| Compound | Symmetry | Theory | Heat of formation [eV per atom] |
|---|---|---|---|
| Zr2InGa | Cmmm | OFR2 | -0.44 |